Task: estimate the HISS result for F on O's site next to a vacancy of O in α-quartz SiO2 (P3221) (net spin 1 μB at charge 0 and 0 μB at charge -1, in a metastable form at charge 0) (remark: it has rearranged away from the named sites; one vibration describes it poorly; from an extrapolated curve; such barriers missed their lab check, and real ones can be far lower).
Answer: classical capture barrier from the configuration-coordinate curves (hole capture at charge -1) 1.40 eV